DFT results

| Compound | Symmetry | Case | Functional | Result | expt. |
|---|---|---|---|---|---|
| Mg8Te3SSe4 | R-3m | - | PET-OMAD-S (machine-learned potential) | elastic constant C44 39.18 GPa; highest zone-centre vibration of the computed cell 318.1 cm⁻¹; energy of mixing from Mg2SSe and Mg2TeSe in the R-3m structure 25.95 meV/atom; Poisson's ratio (Hill average) 0.239; longitudinal speed of sound in a polycrystal 4.967 km/s; transverse speed of sound in a polycrystal 2.907 km/s | - |
| rhombohedral Cr2Se3 | R-3 | neutral Se_i, 30-atom host supercell | DFT-PBE | density of states within about 0.4 eV of the Fermi level 0.302 states/eV per atom; spin polarisation near the Fermi level 76.85 %; net spin moment of the cell 36 μB; largest spin moment on one atom 3.096 μB | - |
| HfNbC2 | P-6m2 | (11-20) slab, slab thickness = 8.0 Å | DFT-PBE | mean distance to the nearest neighbour 2.177 Å; distance between the film's outermost nuclei 6.413 Å; shortest distance between two atoms 2.078 Å | - |
| B19 MoIr | Pmma | (100) slab, slab thickness = 13.4 Å | DFT-PBE | density of states within about 0.2 eV of the Fermi level 0.787 states/eV per atom | - |
| cubic BAs | F-43m | (110) surface, 15.3 Å film | PET-OMat-S+D3(BJ) (machine-learned potential) | surface energy 1.91 J/m² | - |
| SnGe2STe2 | Cm | - | HSE06@PBE | calculated band gap 0.92 eV | - |
| ordered AgI0.75Br0.25 | Pm-3m | - | SevenNet-0 (machine-learned potential) | transverse speed of sound in a polycrystal 1.243 km/s; elastic Debye temperature 137.1 K | - |
| ordered PtGe0.375Si0.625 | Cm | neutral Ge_Si (next to 1 Ge, 6 Pt and 1 Si), 32 atoms per supercell, pure elements as reference | DFT-r2SCAN | formation energy 0.39 eV | - |
| Sc5InN6 | C2/m | - | DFT-PBEsol | volume 11.4 Å³ per atom | - |
| ScTaO4 | I-4m2 | - | SevenNet-l3i5+D3(BJ) (machine-learned potential) | shear modulus (Hill average) 49.18 GPa; Young's modulus (Hill average) 135.1 GPa; elastic constant C11 379.2 GPa; elastic constant C12 100.9 GPa; elastic constant C13 127.6 GPa; elastic constant C33 195.8 GPa | - |
| BaLa2HfO6 | - | thin film exposing the (001) face, ~9 Å thick, indexed on the ordered crystal's axes | DFT-PBEsol | electron affinity 1.01 eV | - |
| Ag3BiSe3 | R3c | - | AM05 | highest zone-centre vibration of the computed cell 200.5 cm⁻¹ | - |
| chalcopyrite MgSiN2 | I-42d | (110) slab, slab thickness = 9.8 Å | MACE-MPA-0 (machine-learned potential) | surface energy 2.26 J/m² | - |
| MoPBr | P63mc | nanosheet, number of layers: 1 | DFT-PBEsol | calculated band gap 0.27 eV | - |
| RbNaHI | P4mm | (110) slab, slab thickness = 12.3 Å | HSE06@PBE | ionization potential 5.42 eV | - |
| ZrTa4C5 | C2/m | (100) surface, 18.3 Å film | DFT-PBE | work function 4.45 eV | Ta0.8Zr0.2C (alloy): work function 4.01 eV (polycrystal, 1800 K, effective work function for A = 120 A/cm2/K2, vacuum hot-pressed, thermionic emission) |